DFT results

According to BEEF-vdW on rev-vdW-DF2 geometries, an ordered monolayer of the thiol C6H5F9S (R-SH → RS* + H*, R = 1H,1H,2H,2H-perfluorohexyl, H* on a surface anion) on clean wurtzite ZnO(10$\bar{1}$0) slab (1.99 molecules per square nanometre, with 1 in the computational cell) (remark: this kind of calculation missed its lab check; such changes were mostly too negative) has a ΔΦ (vacuum level shift, no band bending) of -0.05 eV.
At the optB88-vdW on rev-vdW-DF2 geometries level, an ordered monolayer of the sulfonic acid C18H38O3S (R-SO3H → RSO3* + ½ H2, R = octadecyl) on clean RuAl(110) surface (3.99 molecules per square nanometre, with 1 in the computational cell) (remark: this kind of calculation missed its lab check; r2SCAN+rVV10's magnetism here may be an artefact; such changes were mostly too negative; noisy by about 0.05 eV) shows a coating-induced work function change of 0.24 eV.
At the r2SCAN+rVV10 on rev-vdW-DF2 geometries level, an ordered monolayer of the thiol C12H26S (R-SH → RS* + ½ H2, R = dodecyl) on bare WC(0001), ending in W (3.9 molecules per square nanometre, with 2 in the computational cell) (remark: this kind of calculation missed its lab check; such changes were mostly too negative) shows a coating-induced work function change of -2.40 eV.
At the BEEF-vdW on rev-vdW-DF2 geometries level, an ordered monolayer of the alkyne C20H38 (R-C≡CH → RCC* + ½ H2, R = octadecyl) on (111) face of bare platinum (4.28 molecules per square nanometre, with 2 in the computational cell) (remark: this kind of calculation missed its lab check; such changes were mostly too negative; includes a rearrangement of the surface) shows a coating-induced work function change of -2.02 eV.
According to rev-vdW-DF2, an ordered monolayer of the carboxylic acid C8H8O2 (R-COOH → RCOO* + ½ H2, R = benzyl) on (110) face of bare tungsten (3.54 molecules per square nanometre, with 1 in the computational cell) (remark: this kind of calculation missed its lab check; such changes were mostly too negative) has a coating-induced work function change of -1.73 eV.
At the r2SCAN+rVV10 on rev-vdW-DF2 geometries level, an ordered monolayer of the thiol C18H38S (R-SH → RS* + ½ H2, R = octadecyl) on clean TiC(100) surface (4.29 molecules per square nanometre, with 2 in the computational cell) (remark: this kind of calculation missed its lab check; such changes were mostly too negative) shows a coating-induced work function change of -1.97 eV.
According to r2SCAN+rVV10 on rev-vdW-DF2 geometries, an ordered monolayer of the thiol C6HF5S (R-SH → RS* + ½ H2, R = pentafluorophenyl) on (111) face of bare silver (3.97 molecules per square nanometre, with 2 in the computational cell) (remark: this kind of calculation missed its lab check; without the metal adatoms that real thiolates bind; such changes were mostly too negative) has a coating-induced work function change of 1.08 eV.
At the r2SCAN+rVV10 on rev-vdW-DF2 geometries level, an ordered monolayer of the thiol C10H5F17S (R-SH → RS* + H*, R = 1H,1H,2H,2H-perfluorodecyl, H* on a surface anion) on bare tetragonal SrTiO3(001), SrO-ended (2.2 molecules per square nanometre, with 2 in the computational cell) (remark: this kind of calculation missed its lab check; such changes were mostly too negative) shows a ΔΦ (vacuum level shift, no band bending) of 1.99 eV.
According to optB88-vdW on rev-vdW-DF2 geometries, an ordered monolayer of the amine C4H11N (R-NH2 → RNH2*, R = butyl) on adsorbate-free rutile-type GeO$_{2}$(110) (4.2 molecules per square nanometre, with 3 in the computational cell) (remark: this kind of calculation missed its lab check; sensitive to the slab's thickness; such changes were mostly too negative; not every molecule is bonded to the surface) has a ΔΦ (vacuum level shift, no band bending) of -2.89 eV.
According to r2SCAN+rVV10 on rev-vdW-DF2 geometries, an ordered monolayer of the alkene C13H24 (Si-H* + R-CH=CH2 → Si-CH2CH2R*, R = undec-10-enyl) on Si(111):H (1 H per topmost Si) (3.13 molecules per square nanometre, with 2 in the computational cell) (remark: this kind of calculation missed its lab check; such changes were mostly too negative) has a ΔΦ (vacuum level shift, no band bending) of -0.48 eV.
According to optB88-vdW on rev-vdW-DF2 geometries, an ordered monolayer of the phosphonic acid C11H26NO3P (R-PO(OH)2 → RPO3H* + ½ H2, R = 11-aminoundecyl) on (0001) face of bare cobalt (4.76 molecules per square nanometre, with 1 in the computational cell) (remark: this kind of calculation missed its lab check; such changes were mostly too negative; noisy by about 0.05 eV) has a coating-induced work function change of -2.10 eV.
At the rev-vdW-DF2 level, an ordered monolayer of the phosphonic acid C18H39O3P (R-PO(OH)2 → RPO3* + H2, R = octadecyl) on (111) face of bare aluminum (4.84 molecules per square nanometre, with 1 in the computational cell) (remark: this kind of calculation missed its lab check; such changes were mostly too negative; a thicker slab binds a little more weakly; the molecules pull a cation off the surface, and may etch it) shows a coating-induced work function change of -1.80 eV.
At the BEEF-vdW on rev-vdW-DF2 geometries level, an ordered monolayer of the silanetriol C12H28O3Si (O-H* + R-Si(OH)3 → O-Si(OH)2R* + H2O, R = dodecyl) on hydroxylated rutile SnO2(110), with 4.7 terminal OH and 4.7 bridging OH per nm² (3.11 molecules per square nanometre, with 2 in the computational cell) (remark: this kind of calculation missed its lab check; sensitive to the slab's thickness; such changes were mostly too negative; the silanes aren't cross-linked) shows a ΔΦ (vacuum level shift, no band bending) of 0.23 eV.
At the BEEF-vdW on rev-vdW-DF2 geometries level, an ordered monolayer of the phosphonic acid C4H11O3P (R-PO(OH)2 → RPO3H* + H*, R = butyl, H* on a surface anion) on bare MgO(100) (3.25 molecules per nm², 2 per cell) (remark: this kind of calculation missed its lab check; such changes were mostly too negative) shows a ΔΦ (vacuum level shift, no band bending) of 1.10 eV.
At the r2SCAN+rVV10 on rev-vdW-DF2 geometries level, an ordered monolayer of the thiol C4H10S (R-SH → RS* + H*, R = butyl, H* on a surface anion) on uncovered (0001) surface of the hexagonal phase of La$_{2}$O$_{3}$ (4.99 molecules per square nanometre, with 2 in the computational cell) (remark: this kind of calculation missed its lab check; such changes were mostly too negative; includes a rearrangement of the surface) shows a ΔΦ (vacuum level shift, no band bending) of 0.02 eV.
At the rev-vdW-DF2 level, an ordered monolayer of the thiol C12H26S (R-SH → RS* + ½ H2, R = dodecyl) on clean ZrN(100) surface (4.77 molecules per square nanometre, with 1 in the computational cell) (remark: this kind of calculation missed its lab check; such changes were mostly too negative) shows a coating-induced work function change of 0.88 eV.